{"compound": "hafnium orthosilicate", "space_group": "I4_1/amd", "system": "Ta interstitial defect (Ta_i), most stable configuration on the diffusion path", "method": "HSE06", "remark": "a rival form or path lies close; not checked against measurements", "relaxation volume (charge +2, Fermi level at the valence band top) [Å³]": 14.9, "relaxation volume (charge +2, Fermi level at the conduction band bottom) [Å³]": 22.8}
{"compound": "monoclinic hafnium dioxide", "space_group": "P2_1/c", "system": "Ba–S complex (BaHf–SO), lowest-energy structure taken separately for each charge", "method": "HSE06", "remark": "not checked against measurements", "relaxation volume (charge -2, Fermi level at the valence band top) [Å³]": 22.8, "relaxation volume (charge -2, Fermi level at the conduction band bottom) [Å³]": 22.6, "slope of the formation energy with tensile biaxial strain in the (001) plane (charge -2, Fermi level at the valence band top) [meV/%]": -682, "slope of the formation energy with tensile strain under uniaxial stress along [100] (charge -2, Fermi level at the valence band top) [meV/%]": -191}